{"compound": "NHN adsorbed on the Ru (10-11) facet", "method": "optB88-vdW//rev-vdW-DF2", "remark": "the same calculation in rev-vdW-DF2 missed its lab check", "formation energy referenced to gas-phase NH₃ and H₂ [eV]": 0.38}
{"compound": "IrF adsorbed on Ir(111) precovered with 16.5 Si per nm²", "system": "1.03 nm² cell", "method": "RPBE//rev-vdW-DF2", "remark": "the same calculation in rev-vdW-DF2 missed its lab check on clean surfaces; the surface itself rearranges; the layer rearranges into a lower form than its reference; the layer is metastable", "formation energy (reference species: Ir(s), HF(g), H₂(g)) [eV]": -1.04, "ΔΔE_ads vs. clean surface (positive = weaker binding) [eV]": -1.73}
{"compound": "O-site N dopant in a-InGaZnO₄ (3 K/ps quench)", "system": "original site bonds O–Ga 1.87 Å, O–Zn 2.06 Å, O–In 2.12 Å, EF = E_CBM, chemical potentials from ½N₂ and ½O₂", "method": "HSE06 (relaxed in HSE06)", "remark": "a learned potential made the glass; not checked against measurements, and a related check on crystals missed; one site in one model", "formation energy at charge +1 [eV]": 5.47, "formation energy at charge 0 [eV]": 4.51, "formation energy at charge -1 [eV]": 3.27}
{"compound": "surface-bound Mo(NH)(CO) on (001)-oriented, Mo/N-terminated beta-phase Mo₂N", "method": "RPBE//rev-vdW-DF2", "remark": "the same calculation in rev-vdW-DF2 missed its lab check", "energy of formation from Mo(s), CH₄(g), H₂O(g), NH₃(g) and H₂(g) [eV]": 2.57}
{"compound": "CH₃C(CH₂)(CH₃)N adsorbed on the Mo (110) facet", "method": "rev-vdW-DF2", "remark": "this method missed its lab check", "formation energy referenced to gas-phase CH₄, NH₃ and H₂ [eV]": 1.12}
{"compound": "CH₃CH adsorbed on the Cu (111) facet", "method": "optB88-vdW//rev-vdW-DF2", "remark": "the same calculation in rev-vdW-DF2 missed its lab check", "formation energy referenced to gas-phase CH₄ and H₂ [eV]": 2.48}
{"compound": "O vacancy near the amorphous Al₂O₃/amorphous InGaZnO₄ interface", "system": "a-InGaZnO₄ side, 2.4 Å from interface 1, local coordination 2 Ga + 1 Zn, Fermi level at the valence band maximum of a-InGaZnO₄, O₂ molecule reference", "method": "HSE06 hybrid DFT", "remark": "one site in one model; not checked against measurements", "formation energy of the defect with charge q = +1 [eV]": 1.53, "formation energy of the defect with charge q = 0 [eV]": 3.89}
{"compound": "F on O's site in amorphous Ga-Zn oxide (Ga:Zn = 1:5)", "system": "at an O site originally bonded to Ga at 1.80 Å, Zn at 1.89 Å, Zn at 1.98 Å, Fermi level at the conduction band minimum, against ½F2 and ½O2", "method": "HSE06 hybrid DFT", "remark": "a learned potential made the glass; not checked against measurements; one site in one model; the ion has left its site, so it's more like an interstitial near a neutral vacancy", "formation energy at charge -1 [eV]": 0.98}